{"compound": "trigonal ZrTa2Se4Te2", "space_group": "No. 156", "method": "rev-vdW-DF2", "density of states N(E) averaged over approximately E_F ± 0.2 eV [states/eV per atom]": 0.584}
{"compound": "tetragonal YPd2P2", "space_group": "No. 129", "method": "DFT (r2SCAN)", "density of states N(E) averaged over approximately E_F ± 0.2 eV [states/eV per atom]": 0.260}
{"compound": "tetragonal RhPt2Cu4Ni", "space_group": "No. 139", "system": "biaxially strained by -0.5% in the (001) plane", "method": "DFT (LDA)", "density of states N(E) averaged over approximately E_F ± 0.2 eV [states/eV per atom]": 1.372}
{"compound": "orthorhombic RaSr2PdO5", "space_group": "No. 71", "system": "uniaxially strained by +0.8% along [010]", "method": "v2-sregTM", "density of states N(E) averaged over approximately E_F ± 0.2 eV [states/eV per atom]": 0.243}
{"compound": "tetragonal Nb2N", "space_group": "No. 141", "system": "with the lattice vectors of Mo2N", "method": "hybrid DFT (HSE06)", "density of states N(E) averaged over approximately E_F ± 0.2 eV [states/eV per atom]": 0.303}
{"compound": "tetragonal Cu3FePdNi3", "space_group": "No. 99", "method": "DFT (PBEsol)", "density of states N(E) averaged over approximately E_F ± 0.2 eV [states/eV per atom]": 1.009, "spin polarisation of the electronic states near the Fermi level [%]": -37.76, "highest spin magnetic moment among all atomic sites [Bohr magnetons]": 2.727}
{"compound": "tetragonal Pt2RhCo4Ni", "space_group": "No. 123", "method": "DFT (PBEsol)", "density of states N(E) averaged over approximately E_F ± 0.2 eV [states/eV per atom]": 1.227, "spin polarisation of the electronic states near the Fermi level [%]": -48.12, "highest spin magnetic moment among all atomic sites [Bohr magnetons]": 1.771, "magnetocrystalline anisotropy energy (positive for an easy axis) [meV/atom]": 0.748, "magnetocrystalline anisotropy energy density (positive for an easy axis) [MJ/m³]": 9.854, "m_L (most magnetic element) [Bohr magnetons]": 0.085}
{"compound": "trigonal MnS2", "space_group": "No. 164", "system": "biaxially strained by +2.4% in the (0001) plane", "method": "hybrid DFT (HSE06)", "density of states N(E) averaged over approximately E_F ± 0.2 eV [states/eV per atom]": 0.118, "spin polarisation of the electronic states near the Fermi level [%]": 99.36, "highest spin magnetic moment among all atomic sites [Bohr magnetons]": 3.515, "observed": "unstrained MnS2 (Pa-3): ordered moment 5 μB (for Mn, 4.2 K)"}
{"compound": "HfAuAg", "space_group": "I4mm", "method": "OFR2", "density of states N(E) averaged over approximately E_F ± 0.2 eV [states/eV per atom]": 0.508, "⟨v_F⟩ [10⁵ m/s]": 2.458}
{"compound": "tetragonal TaCoAg2Al4", "space_group": "No. 123", "method": "DFT (LDA)", "density of states N(E) averaged over approximately E_F ± 0.2 eV [states/eV per atom]": 0.670, "spin polarisation of the electronic states near the Fermi level [%]": -24.38, "highest spin magnetic moment among all atomic sites [Bohr magnetons]": 0.812}
{"compound": "rhombohedral Nb4GaC2", "space_group": "No. 166", "system": "uniaxially strained by +1% along [11-20]", "method": "DFT (PBEsol)", "density of states N(E) averaged over approximately E_F ± 0.2 eV [states/eV per atom]": 0.412, "E(ε) − E(0) [meV/atom]": 1.274, "applied uniaxial stress (σ > 0 for tension) [GPa]": 2.868}
{"compound": "rhombohedral Nb3Sb2", "space_group": "No. 166", "system": "at p = 1 GPa", "method": "r2SCAN+D3(BJ)-ATM", "density of states N(E) averaged over approximately E_F ± 0.2 eV [states/eV per atom]": 0.653}
{"compound": "trigonal WTi2S2Te4", "space_group": "No. 156", "system": "with the lattice vectors of WMo2S2Te4", "method": "rev-vdW-DF2", "density of states N(E) averaged over approximately E_F ± 0.2 eV [states/eV per atom]": 0.832}
{"compound": "BaRu2SiP", "space_group": "I4mm", "method": "DFT (r2SCAN)", "density of states N(E) averaged over approximately E_F ± 0.2 eV [states/eV per atom]": 0.409, "polycrystalline shear modulus in the Voigt-Reuss-Hill approximation [GPa]": 53.99, "modulus of elasticity (Hill average) [GPa]": 132.7, "elastic tensor component C11 [GPa]": 194.3, "elastic tensor component C12 [GPa]": 84.03, "elastic tensor component C13 [GPa]": 48.72}
{"compound": "tetragonal Hf5Au3", "space_group": "No. 123", "method": "DFT (r2SCAN)", "density of states N(E) averaged over approximately E_F ± 0.2 eV [states/eV per atom]": 0.634}
{"compound": "orthorhombic Ir2NiCuAl6", "space_group": "No. 38", "method": "DFT (r2SCAN)", "density of states N(E) averaged over approximately E_F ± 0.2 eV [states/eV per atom]": 0.319}
{"compound": "HfTiTe4", "space_group": "P2/m", "method": "vdW-DF-cx", "density of states N(E) averaged over approximately E_F ± 0.2 eV [states/eV per atom]": 0.381}
{"compound": "orthorhombic MgCdCo2O4", "space_group": "No. 65", "method": "DFT (LDA)", "density of states N(E) averaged over approximately E_F ± 0.2 eV [states/eV per atom]": 1.232, "spin polarisation of the electronic states near the Fermi level [%]": -73.96, "highest spin magnetic moment among all atomic sites [Bohr magnetons]": 2.381}
{"compound": "RuGe", "space_group": "C2/m", "system": "on the lattice of CoGe", "method": "hybrid DFT (HSE06)", "density of states N(E) averaged over approximately E_F ± 0.2 eV [states/eV per atom]": 0.447}
{"compound": "cubic Pd7Ge", "space_group": "No. 225", "system": "biaxially strained by -1.2% in the (001) plane", "method": "DFT (r2SCAN)", "density of states N(E) averaged over approximately E_F ± 0.2 eV [states/eV per atom]": 1.215, "E(ε) − E(0) [meV/atom]": 1.652, "mean biaxial stress (tension positive) [GPa]": -1.550}
{"compound": "tetragonal NpOs2Si2", "space_group": "No. 139", "method": "DFT (LDA)", "density of states N(E) averaged over approximately E_F ± 0.2 eV [states/eV per atom]": 2.269, "spin polarisation of the electronic states near the Fermi level [%]": 74.30, "highest spin magnetic moment among all atomic sites [Bohr magnetons]": 3.176}
{"compound": "orthorhombic VMnIrRh", "space_group": "No. 47", "method": "r2SCAN+SOC", "remark": "doubtful", "density of states N(E) averaged over approximately E_F ± 0.2 eV [states/eV per atom]": 0.856, "highest spin magnetic moment among all atomic sites [Bohr magnetons]": 3.084, "max. abs. orbital moment on a single atom [Bohr magnetons]": 0.028}
{"compound": "tetragonal Hf2Si", "space_group": "No. 140", "system": "uniaxially strained by -1.5% along [100]", "method": "OFR2", "density of states N(E) averaged over approximately E_F ± 0.2 eV [states/eV per atom]": 0.400, "E(ε) − E(0) [meV/atom]": 3.130, "applied uniaxial stress (σ > 0 for tension) [GPa]": -3.525}
{"compound": "orthorhombic BaSr2Ag4", "space_group": "No. 71", "method": "DFT (r2SCAN)", "density of states N(E) averaged over approximately E_F ± 0.2 eV [states/eV per atom]": 0.474}